First-principles data

CdZnSeTe [P3m1] by DFT-PBEsol (remark: without LO-TO splitting) => highest zone-center phonon frequency 220 cm⁻¹
InGaN$_2$ [P3m1], -3% uniaxial strain along [0001] by DFT-r2SCAN (remark: without LO-TO splitting) => highest zone-center phonon frequency 676 cm⁻¹
SrGeV$_2$O$_8$ [C2/m] by DFT-r2SCAN (remark: without LO-TO splitting) => highest zone-center phonon frequency 974 cm⁻¹
Ba$_2$Ag$_3$Ga [Pmm2] by DFT-HSE06 (remark: without LO-TO splitting) => highest zone-center phonon frequency 151 cm⁻¹
MgPd$_3$Pt$_2$ [P$\bar{3}$m1], on the lattice of MgPd3Ag2 by EAM (force field) (remark: without LO-TO splitting) => highest zone-center phonon frequency 346 cm⁻¹
L10 FePt [P4/mmm] by MACE-MPA-0 (machine-learned potential) (remark: without LO-TO splitting) => highest zone-center phonon frequency 198 cm⁻¹
CdZn$_4$S$_3$Te$_2$ [R3m], at 1 GPa by DFT-r2SCAN (remark: without LO-TO splitting) => highest zone-center phonon frequency 337 cm⁻¹
Ti$_3$Fe$_2$Zn [P4/mmm] by SevenNet-l3i5 (machine-learned potential) (remark: without LO-TO splitting) => highest zone-center phonon frequency 280 cm⁻¹
AgIn2AsS2 [I-4m2], at 2 GPa by SevenNet-0 (machine-learned potential) (remark: without LO-TO splitting) => highest zone-center phonon frequency 274 cm⁻¹
BeCu$_2$Cl$_4$ [I$\bar{4}$2m], at 4 GPa by HSE03 (remark: without LO-TO splitting) => highest zone-center phonon frequency 572 cm⁻¹
ordered K0.25Rb0.75AgSe [I4mm], shear strain of +5.4% between the [001] and [110] directions by DFT-r2SCAN (remark: without LO-TO splitting) => highest zone-center phonon frequency 142 cm⁻¹
H$_5$NBr$_2$ [Imm2], on the lattice of H5NCl2 by rVV10 (remark: without LO-TO splitting) => highest zone-center phonon frequency 3172 cm⁻¹